optB88-vdW//rev-vdW-DF2 predicts that the reaction CH3C(CH)OH* → CH3C(CH)O* + H* on Mo(110) (remark: not checked against measurements) has a reaction energy (each species adsorbed separately) of -1.03 eV.

RPBE//rev-vdW-DF2 gives the reaction Ru(Me-amd)2* → Ru(Me-amd)* + Me-amd* on Ru(10-15) (Me-amd: N,N'-dimethylacetamidinate) (remark: this method puts whole depositions too far uphill) a reaction energy (each species adsorbed separately) of -0.79 eV.

rev-vdW-DF2//r2SCAN+rVV10 gives the reaction O-H* + HfCl4 → O-HfCl3* + HCl at a full inhibitor layer of trimethoxy(propyl)silane (bound by Si(nPr)(OMe)3 + H* → SiC5H13O2* + CH4O; 2.8 per nm²) on amorphous SiO2 surface with an OH density of 4.1 nm⁻² (1.45 nm² cell) (remark: not checked against measurements; one patch of a glass that a learned potential made; the separated products may be too high; the slab has a lower form) a reaction energy (from the separated reactants to the separated products) of 0.81 eV.